First-principles data

* Pt<sub>2</sub>CaSi<sub>3</sub> [C2/m]: DFT (r2SCAN) absorptive part of the interband relative permittivity at 0.5 eV 36, absorptive part of the interband relative permittivity at 0.75 eV 33, absorptive part of the interband relative permittivity at 1 eV 32, absorptive part of the interband relative permittivity at 1.25 eV 30, absorptive part of the interband relative permittivity at 1.5 eV 25, absorptive part of the interband relative permittivity at 2 eV 21
* HgCa<sub>2</sub>Rb<sub>3</sub>F<sub>9</sub> [P-3m1]: DFT (r2SCAN) DOS effective mass m<sub>d</sub>* of the conduction band 1.0 m₀, effective density of states in the conduction band at room temperature 2.6e+19 cm⁻³, energy separation to the next conduction band 2.99 eV, m<sub>h</sub> 14 m₀, m*<sub>DOS</sub>,h 25 m₀, VB effective density of states at room temperature 3.1e+21 cm⁻³
* CaCu2Au10 [Fmmm]: DFT (r2SCAN) density of states at the Fermi level with spin-orbit coupling 0.28 per eV per atom
* GaBa<sub>2</sub> [I4/mmm]: r²SCAN+rVV10 saturation magnetic polarisation J<sub>s</sub> 0.008 T, spin polarization ratio at the Fermi level 5 %
* Ga<sub>5</sub>AgSe<sub>8</sub> [C2]: DFT (r2SCAN) distance to the convex hull 6 meV atom⁻¹, cohesive energy per atom 3.31 eV/atom, crystal density 5.18 g/cm^3
* TlSr [Pm-3m]: DFT (r2SCAN) average partial charge on strontium by Bader partitioning 1.30 e, average partial charge on thallium by Bader partitioning -1.30 e
* Co<sub>3</sub>CrSc<sub>2</sub> [P6<sub>3</sub>/mmc]: DFT (r2SCAN) maximum ρλ over the transport axes 25.1 ×10⁻¹⁶ Ω m², transport spin polarisation 3 %
* Rh3PdGe2 [Pmc21]: DFT (r2SCAN) real relative permittivity (n² − k²) at 633 nm -2.1, imaginary part of the relative permittivity at 633 nm 21
* Y<sub>2</sub>DyK<sub>3</sub>O<sub>6</sub> [C2/m]: DFT (r2SCAN) electron effective mass m* 0.69 m₀
* Cu2ZrSeS2 [C2/m]: DFT (r2SCAN) DOS effective mass m<sub>d</sub>* of the conduction band 1.1 m₀, effective density of states in the conduction band at room temperature 3e+19 cm⁻³, energy separation to the next conduction band 0.61 eV, m<sub>h</sub> 0.94 m₀, m*<sub>DOS</sub>,h 1.4 m₀, VB effective density of states at room temperature 4.1e+19 cm⁻³
* BiCaBa [P4/nmm]: r²SCAN+rVV10 mean Ba Bader volume 35.0 Å³, mean Ca Bader volume 18.1 Å³, mean Bi Bader volume 63.0 Å³
* FeNiBaF<sub>7</sub> [Cc]: r²SCAN+U magnetic moment per atom 0.00 μB per atom
* Y3SeS2 [P-3m1]: DFT (r2SCAN) visible transmittance T<sub>vis</sub> at a film thickness of 10 nm 75 %, width of the energy range where the principal components of Re ε differ in sign 0.00 eV, mean imaginary dielectric constant ε₂ due to interband transitions at wavelengths of 800 to 2500 nm 13
* BiAgK<sub>2</sub>F<sub>6</sub> [P2<sub>1</sub>/c]: DFT (r2SCAN) distance to the convex hull 48 meV atom⁻¹, cohesive energy per atom 3.67 eV/atom, crystal density 4.69 g/cm^3, formation energy per atom including spin-orbit coupling -2.399 eV/atom
* Ir<sub>6</sub>Rh<sub>5</sub>Fe [Immm]: DFT (r2SCAN) density of states at the Fermi level with spin-orbit coupling 1.03 per eV per atom, cohesion energy calculated with SO coupling 5.82 eV/atom
* ReRaH<sub>9</sub> [P6<sub>3</sub>/mmc]: DFT (r2SCAN) ab-plane hole mass 1.9 m₀, m<sub>h</sub>* along c 1.1 m₀
* LaNi [Pnma]: DFT (r2SCAN) unscreened intraband plasma energy 3.13 eV, unscreened plasma energy (minimum over polarisation directions) 2.60 eV, lowest plasmon energy ħω_pl 10.10 eV, LSPR quality factor −ε′/ε″ (λ = 633 nm) 0.09, opaque-surface solar absorptance α<sub>sol</sub> 40 %, visible transmittance T<sub>vis</sub> at a film thickness of 10 nm 20 %
* La4Pd12Si [Im-3m]: DFT (r2SCAN) absorptive part of the interband relative permittivity at 0.5 eV 40, absorptive part of the interband relative permittivity at 0.75 eV 24, absorptive part of the interband relative permittivity at 1 eV 19, absorptive part of the interband relative permittivity at 1.25 eV 23, absorptive part of the interband relative permittivity at 1.5 eV 16, absorptive part of the interband relative permittivity at 2 eV 15
* HfZr14Ti [Amm2]: DFT (r2SCAN) mean Hf Bader volume 24.1 Å³, mean Zr Bader volume 23.0 Å³, mean Ti Bader volume 21.1 Å³
* InCuCoZr [F-43m]: DFT (r2SCAN) average volume per atom 16.1 Å3/atom
* V<sub>3</sub>Se<sub>2</sub>S<sub>2</sub> [C2/m]: DFT (r2SCAN) unscreened plasma frequency 0.38 eV, root mean square (RMS) electron velocity on the Fermi surface 1.60 ×10⁵ m/s, bulk resistivity × electron mean free path 633 ×10⁻¹⁶ Ω m², lowest plasma frequency ω<sub>p</sub> 0.20 eV, highest plasma frequency ω<sub>p</sub> in any direction 0.56 eV, ρ<sub>0λ</sub> along the best axis 308 ×10⁻¹⁶ Ω m²
* Ag<sub>6</sub>Sr<sub>12</sub>Ba [Im-3]: DFT (r2SCAN) average volume per atom 42.0 Å3/atom
* PtRuMnV [Pmmm]: DFT (r2SCAN) average volume per atom 14.0 Å3/atom
* LiCa2NpN4 [I4/mmm]: DFT (r2SCAN) 6d-projected electron count per Np site in the occupied bands 2.1, Np 6d-band center vs. VBM (occupied states) -3.43 eV, 5f-projected electron count per Np site in the occupied bands 3.8, Np 5f-band center vs. VBM (occupied states) -2.05 eV, 2p-projected electron count per N site in the occupied bands 4.1, N 2p-band center vs. VBM (occupied states) -2.45 eV
* BSe [Fmm2]: hybrid DFT (HSE06) theoretical electronic band gap 2.71 eV
* V<sub>3</sub>Pb<sub>5</sub>O<sub>12</sub>F [P6<sub>3</sub>/m]: DFT (r2SCAN) DOS effective mass m<sub>d</sub>* of the conduction band 4.1 m₀, effective density of states in the conduction band at room temperature 2.1e+20 cm⁻³, energy separation to the next conduction band 0.10 eV, m<sub>h</sub> 5.0 m₀, m*<sub>DOS</sub>,h 9.4 m₀, VB effective density of states at room temperature 7.2e+20 cm⁻³
* FeCaSbO<sub>5</sub> [C2/c]: r²SCAN+U distance between the nearest iron and oxygen atoms 1.87 Å, distance between the nearest antimony and oxygen atoms 1.97 Å, distance between the nearest calcium and oxygen atoms 2.34 Å
* Np<sub>5</sub>Ge<sub>4</sub> [P6<sub>3</sub>/mcm]: DFT (r2SCAN) density of states at the Fermi level with spin-orbit coupling 0.99 per eV per atom
* ULi<sub>4</sub>O<sub>5</sub> [I4/m]: DFT (r2SCAN) electron effective mass along the c axis 49 m₀
* InCo<sub>2</sub>Sc<sub>3</sub> [P4/mmm]: DFT (r2SCAN) principal component of the electric field gradient at the cobalt site 1.92 ×10²¹ V/m², quadrupole asymmetry parameter for cobalt 0.00, Co quadrupolar coupling magnitude 19.5 MHz, maximum cobalt nuclear quadrupole resonance (NQR) frequency 4.19 MHz, principal component of the electric field gradient at the indium site -7.70 ×10²¹ V/m², quadrupole asymmetry parameter for indium 0.00
* benitoite-type CdKP<sub>3</sub>O<sub>9</sub>: DFT (r2SCAN) DOS effective mass m<sub>d</sub>* of the conduction band 0.53 m₀, effective density of states in the conduction band at room temperature 9.8e+18 cm⁻³, energy separation to the next conduction band 1.45 eV, m<sub>h</sub> 4.6 m₀, m*<sub>DOS</sub>,h 8.5 m₀, VB effective density of states at room temperature 6.3e+20 cm⁻³
* Bi<sub>3</sub>Pd<sub>3</sub>Sr [P6<sub>3</sub>/m]: r²SCAN+rVV10 density of states at the Fermi level with spin-orbit coupling 0.52 per eV per atom